First-principles data

We ran rev-vdW-DF2//r2SCAN+rVV10 on the reaction Pb* + 2 F* + SiH4(g) → Pb vacancy + PbHF(g) + SiH3F(g) at a top Pb atom (originally bonded to 7 F) on β-PbF2(111) (1.35 nm² cell) (remark: r2SCAN+rVV10 missed its lab check on which materials etch; may include a rearrangement of the surface; the vacancy's form may be peculiar to r2SCAN+rVV10) and found that its overall reaction energy per atom removed is 3.47 eV.